First-principles data

compound	space group	case	functional	cell parameter a [Å]	lattice parameter c [Å]	ρ [g/cc]	nearest-neighbor distance averaged over all atoms [Å]	distance from magnesium to the closest atom in its first coordination shell [Å]	maximum first-shell Mg–neighbour separation r_max [Å]
Al2MgCGe	No. 156	under uniaxial strain of +2.4% in the [0001] direction	r2SCAN	3.729	6.447	3.484	2.284	2.703	2.966